[r²SCAN] spinel ZnGa2O4 (Fd-3m), (100) surface, another cut (remark: may be polar): specific surface energy = 1.89 J m-2